Calculations on the gas-phase dissociation GaEt → Ga + C2H5 with CCSD(T)//ωB97X-D3(BJ) (remark: not checked against measurements) yield a bond dissociation energy at 0 K of 2.43 eV.
With rev-vdW-DF2, we obtain for N* on Ni/Si-terminated NiSi(111) (axes b < a < c, the most weakly bound atom of an adsorbed layer of 5.2 N atoms/nm² (4 per cell), with the others left on the surface, most stable site) (remark: the layer reconstructs the surface, and other reconstructions may be lower) a largest displacement of a host atom (in the cell, from all its N atoms together) of 1.74 Å and a strain energy of the host lattice (in the cell, from all its N atoms together) of 2.30 eV.
Calculations on an O atom (bonded to 1 In, 1 Ga and 2 Zn; 3.29 Å from the defect) at interstitial H (charge +1; as a hydroxyl; nearest metals Zn at 2.3 Å, Ga at 2.4 Å, Zn at 2.8 Å, Zn at 2.9 Å and Zn at 3.1 Å) in reduced-density amorphous InGaZnO4 (ρ = 5.53 g cm⁻³) with r2SCAN meta-GGA (remark: not checked against measurements; a learned potential made the glass; without the cell's charged background, about 0.2 eV higher per unit of positive charge; with the core hole its sign may differ) yield an initial-state O 1s binding-energy shift (relative to its element's mean in the defect-free film) of 0.49 eV and an initial-state O 1s binding-energy shift (relative to the same atom without the defect) of -0.02 eV.
Calculations on surface-bound Si(CH3)3(OC(CF3)(CHC(CF3)(O))) on Cu(111) with optB88-vdW//rev-vdW-DF2 (remark: the same calculation in rev-vdW-DF2 missed its lab check on binding energies) yield a harmonic free energy of adsorption at 10 Pa (200 °C) of 0.51 eV, a harmonic free energy of adsorption at 10 Pa (300 °C) of 0.83 eV and a harmonic free energy of adsorption at 10 Pa (400 °C) of 1.14 eV.
Calculations on the reaction HfI* + F* + SiI4(g) → HfI2* + SiFI3(g) at a top Hf atom (originally bonded to 6 F) on amorphous-phase HfF4 (surface unit cell of 1.39 nm²) with rev-vdW-DF2//r²SCAN+rVV10 (remark: not checked against measurements; one site of one small amorphous model) yield a reaction energy of the ligand's uptake of -0.01 eV.
With r²SCAN+rVV10//rev-vdW-DF2, we obtain for the reaction SiI* + H* → HI* + Si* on Mo(110) (remark: not checked against measurements) a reaction energy (each species adsorbed separately) of 1.29 eV.
With r2SCAN meta-GGA, we obtain for a Zn atom (neighbours O at 1.98, 1.99, 2.03, 2.05 and 2.29 Å; nearest metal Ga at 2.81 Å) in amorphous In-Ga-Zn oxide (In:Ga:Zn = 1:1:2) (defect-free, quenched sample 1) (remark: not checked against measurements; a learned potential made the glass) an initial-state Zn 1s binding-energy shift (relative to its element's mean in the defect-free film) of -0.11 eV.
Calculations on MeSH adsorbed on bare Ru(0001) (molecular adsorption, coverage 0.99 nm⁻²) with r²SCAN+rVV10 (remark: this method missed its lab check; at best metastable, as a reacted form is lower in r2SCAN+rVV10) yield an adsorption energy (negative if bound) of -1.80 eV.
With PBE0-D3(BJ), we obtain for gaseous FeI2 a Fe-I distance (centre to ligand) of 2.472 Å, an intrinsic atomic orbital charge on the central Fe of 1.09 e and a Bader charge on the central Fe of 1.03 e.
With LAK on r²SCAN geometries, we obtain for an O atom (bonded to 1 In and 3 Zn; 3.43 Å from the defect) at interstitial H (charge -1; as H on metal; nearest metals In at 1.7 Å, Ga at 2.6 Å, Zn at 2.7 Å, Ga at 2.8 Å and Zn at 3.1 Å) in amorphous InGaZnO_x (In/Ga/Zn molar ratio 2/1/3) (remark: such values missed their lab check; a learned potential made the glass; usually not the lowest form at this charge; includes a lasting rearrangement of the glass; the sign means little, as η is near 1) a quadrupole coupling C_Q of ¹⁷O of 1.54 MHz.
With LC-ωPBE-D3(BJ)/SMD//B3LYP-D4, we obtain for the aqueous cleavage of the Si-N bond of Si(OH)3-NHCH3 (a cluster model of SiCN) by water (helped by H3PO4) (3 further explicit waters, etchant at 1 mol/L, associative path) (remark: this method missed its lab check; in ωB97M-V/SMD it lies below a neighboring minimum, so is no barrier from that side) a Gibbs energy of the second transition state relative to the separated reactants (H transfer, 25 °C) of -18.5 kJ/mol.
With CCSD(T)//PBE0-D3(BJ), we obtain for the gas-phase reaction SiMe3Cl + NH3 → SiMe3(NH2) + HCl a reaction enthalpy at 298 K of 54.3 kJ/mol.
Calculations on a Cl atom (in Cl2MoO; bonded to Mo, and to Co of the surface) of reacted MoOCl4 (split into Cl2MoO (on Co) and 2 × Cl (on Co)) on bare Co(0001) (coverage 1.19 per nm²) with r²SCAN on r²SCAN+rVV10 geometries (remark: other products may be lower) yield a Bader charge of Cl (ground state) of -0.52 e, a Bader charge of Cl (with the core hole, counting its charge) of -0.02 e and an adsorbate's gain of Bader electrons with the core hole (which overstates the charge transfer) of 0.78.
With r²SCAN+rVV10, we obtain for one Zn atom on suspended graphene containing a single C vacancy (as-landed position, N_sheet = 71 with PBC) a work function (on the atom's side) of 4.25 eV.
Calculations on La3Ni4Si4 (Immm, no. 71) (r2SCAN-relaxed structure, a < b < c) with GGA-PBEsol yield a mean Fermi velocity of 3.13 ×10⁵ m/s.
With r²SCAN+rVV10, we obtain for an individual Zn adatom on the bare Ta-terminated (0001) face of θ-phase TaN (remark: this method missed its lab check on metal adatoms; the program warned about an electronic state; the slab's magnetism may be an artefact) an adsorption energy from the free atom (negative if bound) of -2.265 eV.
With RPBE//rev-vdW-DF2, we obtain for IrF2* on Al/Ir-terminated IrAl(110) (remark: the same calculation in rev-vdW-DF2 missed its lab check) a formation energy (against Ir(s), HF(g) and H2(g)) of 1.05 eV.
With PBEsol ΔSCF on r²SCAN geometries, we obtain for the lithium interstitial complexed with an indium substitutional in elemental silicon-I (charge 0, atom: Li with 9 Si at 2.49 to 2.77 Å and 1 In at 2.50 Å, part of the defect) (remark: such values missed their lab check, which had only other elements; one k-point can split like atoms by about 0.3 eV) a core-level Li 1s binding-energy shift (relative to interstitial Li at charge +1) of -0.44 eV.
With harmonic transition-state theory on optB88-vdW//rev-vdW-DF2, we obtain for SiHF* dissociation to SiF* + H* over the hexagonal MoSi2(10-11) surface with Si termination (remark: the same calculation in rev-vdW-DF2 missed its lab check on barriers; an earlier saddle may be higher; no saddle was found on the path) a log10 of the forward rate constant in s⁻¹ (200 °C) of 10.9, a log10 of the forward rate constant in s⁻¹ (300 °C) of 11.4, a log10 of the forward rate constant in s⁻¹ (400 °C) of 11.7 and a log10 of the backward rate constant in s⁻¹ (300 °C, per site at unit coverages) of 8.5.
Calculations on a free-standing 0.58 nm diameter [2-1-10] nanowire of Pd2Si (P-62m) (12 atoms per repeat, as Pd8Si4, 300 K, current along the wire) with RPBE on rescaled r²SCAN geometries (remark: not checked against measurements; partly reconstructed from the ideal cut; gapped, so only thermal carriers conduct and the value is very unsure) yield a ballistic conductance of 1.17 G₀, a ballistic conductance per cross-sectional area of 0.336 ×10¹⁵ S/m², a ratio to the bulk's ballistic conductance per area of 0.936 and a ratio to the bulk's conductivity (at the same constant relaxation time) of 0.398.
With harmonic transition-state theory on RPBE//rev-vdW-DF2, we obtain for the surface reaction Al(N(CH3)3)_ad → Al_ad + N(CH3)3_ad on the (111) facet of Ir a log10 of the forward rate constant in s⁻¹ (200 °C) of -0.9, a log10 of the forward rate constant in s⁻¹ (300 °C) of 1.6, a log10 of the forward rate constant in s⁻¹ (400 °C) of 3.3 and a log10 of the backward rate constant in s⁻¹ (300 °C, per site at unit coverages) of 11.8.
With harmonic transition-state theory on optB88-vdW//rev-vdW-DF2, we obtain for decomposition of adsorbed CHCHCH to adsorbed C2H2 and adsorbed CH on Al-terminated θ-CuAl2(001) (remark: the same calculation in rev-vdW-DF2 missed its lab check on barriers; a much lower path may exist) a log10 of the forward rate constant in s⁻¹ (200 °C) of -3.5, a log10 of the forward rate constant in s⁻¹ (300 °C) of -0.6, a log10 of the forward rate constant in s⁻¹ (400 °C) of 1.4 and a log10 of the backward rate constant in s⁻¹ (300 °C, per site at unit coverages) of -0.7.
Calculations on the gas-phase protolysis Ir(acac)(CO)2 + N2H4 → Ir(NH2NH)(CO)2 + Hacac (Hacac: acetylacetone (enol), acac: acetylacetonate) with transition-state theory with Eckart tunneling on ωB97M-V//ωB97X-D3(BJ) (remark: this method missed its lab check on rates) yield a log10 of the reaction probability per collision (100 °C, high-pressure limit) of -17.4, a log10 of the reaction probability per collision (200 °C, high-pressure limit) of -14.8, a log10 of the reaction probability per collision (300 °C, high-pressure limit) of -13.1 and a log10 of the reaction probability per collision (400 °C, high-pressure limit) of -11.8.
Calculations on a ferroelectric Pca2_1 Hf0.5Zr0.5O2(001) film sandwiched between C-terminated TiC(111) electrodes under short-circuit conditions (8 cation planes thick, ordered alloy, rock-salt TiC strained to fit the film, single domain, polarization counted from cubic fluorite) with r²SCAN+rVV10 (remark: not checked against measurements) yield a lower principal strain of the electrode to fit the film (positive if tensile) of -1.1 % and a higher principal strain of the electrode to fit the film (positive if tensile) of -0.8 %.